Calculated properties

NiCp2 adsorbed on fluorinated α-Al2O3(0001), with 15.3 bridging F per nm², associative (non-dissociative) adsorption at 0.73 nm⁻²
functional: r2SCAN+rVV10
shortest nonbonded distance from adsorbate H to surface F: 2.59 Å

trimethyl(pyrrolidino)silane adsorbed on β-Si3N4(0001) with 6.0 F and 6.0 NH per nm², associative (non-dissociative) adsorption at 0.67 nm⁻²
functional: r2SCAN+rVV10
shortest nonbonded distance from adsorbate H to surface F: 2.49 Å